Computed values

crystal	space group	case	method	remark	result
CuAu-type InGaAs2	-	Be substituting for Ga, an ordered alloy	HSE06	shallow levels aren't counted	equilibrium charge state over the whole gap -1 e
cubic yttrium oxide	-	Si substituting for Y neighboring an O self-interstitial	r2SCAN	-	pair binding energy for Si(Y)^+1 + O(i)^0 ⇌ (Si(Y)–O(i))^+1 (> 0 is attractive) 0.47 eV; pair binding energy for Si(Y)^+1 + O(i)^-2 ⇌ (Si(Y)–O(i))^-1 (> 0 is attractive) 0.93 eV; pair binding energy for Si(Y)^-1 + O(i)^-2 ⇌ (Si(Y)–O(i))^-3 (> 0 is attractive) -0.17 eV
orthorhombic Y3AlO6	Cmc21	Cl substituting for O, site 4a at 0 0.45 0.71	r²SCAN with HSE06 band edges	-	zero-phonon line for hole capture in charge state 0 5.12 eV; structural relaxation energy after a defect of charge 0 captures a hole 1.41 eV; ⟨ħω⟩ (h⁺ capture, initial q = 0) 63 meV; lower limit of the Huang-Rhys parameter for hole capture at q = 0 22.5; classical barrier for nonradiative hole capture in charge state 0 2.44 eV; luminescence band maximum for radiative capture of a hole by the defect with charge 0 3.71 eV
orthorhombic Sc3Se2S	Immm	-	r2SCAN	-	formation enthalpy -1.9 eV/atom
hexagonal K2HfH6	P-62m	Co substituting for Hf	r²SCAN with HSE06 band edges	further charges may be stable	acceptor ionization energy (0/−1) 2.98 eV; transition level ε(0/−1) measured down from the CBM 1.90 eV; transition level ε(−1/−2) measured from the VBM 4.72 eV; transition level ε(−1/−2) measured down from the CBM 0.16 eV
monoclinic rubidium lanthanum tungstate	C2/m	Ba substituting for Rb	HSE06	further charges may be stable	transition level ε(+1/0) measured from the VBM 4.44 eV; donor ionization energy (+1/0) 0.76 eV
BaDyCuTe3	Cmcm	(001) surface, ending in half a plane of BaCuTe over Te	r²SCAN+rVV10	-	shift of the outer Cu atoms toward the vacuum, relative to the slab midplane -0.56 angstrom; shift of the outer Ba atoms toward the vacuum, relative to the slab midplane -0.57 angstrom; shift of the outer Te atoms toward the vacuum, relative to the slab midplane 0.23 angstrom
cubic Mg3BiN	Pm-3m	Bi on the N site, in the growth that favours it most	r²SCAN with HSE06 band edges	-	formation energy for EF in the middle of the band gap 4.25 eV
orthorhombic bismuth vanadate	Pbcn	O monovacancy, site 8d at 0.15 0.31 0.04	HSE06	further charges may be stable	transition level ε(+2/+1) measured from the VBM 2.65 eV; transition level ε(+2/+1) measured down from the CBM 1.08 eV
monoclinic Al2Si2O7	C2/c	Mg substituting for Al	r²SCAN with HSE06 band edges	further charges may be stable	unpaired electron number in the q = 0 state 1; unpaired electron number in the q = -1 state 0.00
tetragonal MgZn3S4	I-42m	Zn on the S site	r²SCAN with HSE06 band edges	-	PL band width W(300 K) for hole capture by the +1 state 0.48 eV
(110)-oriented orthorhombic Hf2AlSi2 surface	Immm	top layer half a plane of Al, then Si	r2SCAN	-	surface formation energy 1.5 J/m^2
orthorhombic InAl4Sb5	Imm2	Sb on the Al site, site 4d at 0 0.2 0.0	HSE06	further charges may be stable	transition level ε(+2/+1) measured from the VBM 0.42 eV; transition level ε(+2/+1) measured down from the CBM 1.18 eV; transition level ε(+1/0) measured from the VBM 0.79 eV; donor ionization energy (+1/0) 0.81 eV
monoclinic Y(CN2)F	P21/m	N on the F site	HSE06	-	transition level ε(+2/+1) measured from the VBM 0.07 eV; transition level ε(+2/+1) measured down from the CBM 4.49 eV; transition level ε(+1/0) measured from the VBM 1.43 eV; donor ionization energy (+1/0) 3.13 eV; acceptor ionization energy (0/−1) 2.60 eV; transition level ε(0/−1) measured down from the CBM 1.96 eV
InTa(PO4)2(SO4)	Cc	interstitial Ta	r²SCAN with HSE06 band edges	-	unpaired electron number in the q = +3 state 0.00; unpaired electron number in the q = +1 state 0.00; unpaired electron number in the q = 0 state 1
wurtz-stannite Ag2CdSiS4	-	-	r2SCAN	-	atomic volume 22 Å^3/atom
(10-11)-oriented hexagonal U2Ti surface	P6/mmm	top layer U, then Ti	r2SCAN	-	mean of the two principal surface stresses (tension positive) 1.9 N/m
hexagonal Ba(BF4)(PF6)	P-62m	-	r2SCAN	-	ΔE_hull 0.0 meV/atom; cohesive energy (E_coh) 4.87 eV/atom; theoretical density 3.18 g/cm³
montroydite (mercuric oxide)	Pnma	(011) face, top layer O, then 2 Hg, from the bulk band edges	HSE06	-	CBM depth below vacuum 4.8 eV
orthorhombic Ti3O3N2	Cmcm	H interstitial defect	r²SCAN with HSE06 band edges	-	transition level ε(+1/0) measured from the VBM 2.72 eV; donor ionization energy (+1/0) 0.01 eV
Ca2InN	Cmcm	(010) surface, ending in half a plane of In over In and, on the other side, ending in half a plane of In over Ca	r2SCAN	-	avg. surface energy γs 1.03 J/m^2; half the trace of the mean surface stress tensor (tensile positive) 0.2 N/m
(101)-oriented tetragonal Pd5InSe surface	P4/mmm	top layer half a plane of Pd, then Pd and Pd	r2SCAN	-	shift of the outer Pd atoms toward the vacuum, relative to the slab midplane -0.36 angstrom
tetragonal BaSr2AlO4F	I4/mcm	Ba monovacancy	r²SCAN with HSE06 band edges	-	E_ZPL (electron capture, initial charge -1) 4.71 eV; E_rel (e⁻ capture at q = -1) 1.24 eV; average vibrational quantum for electron capture by a centre of charge -1 58 meV; lower bound on the Huang–Rhys factor S for electron capture in charge state -1 21.5; classical nonradiative multiphonon (NMP) barrier for electron capture in charge state -1 2.43 eV; peak emission energy Eem for electron capture at charge -1 (if radiative) 3.47 eV
(10-11)-oriented rhombohedral Ba4RhO6 surface	R-3c	top layer half a plane of Rh, then 2 O, from the bulk band edges	r2SCAN	-	CBM depth below vacuum 3.5 eV